DFT results

At the PBEsol level, SbPO4 (Cmcm) shows an electron effective mass m* of 0.67 mₑ.

According to PBEsol+SOC, CsKSe (F-43m) has an electron effective mass m* of 0.33 mₑ.

At the MS1 level, ScAlTa2O8 (Imm2) shows an electron effective mass m* of 0.97 mₑ.

At the PBEsol level, Sc2AlN3 (P2/m) (remark: doubtful: the gap is so narrow that the bands may be inverted) shows an electron effective mass m* of 0.18 mₑ.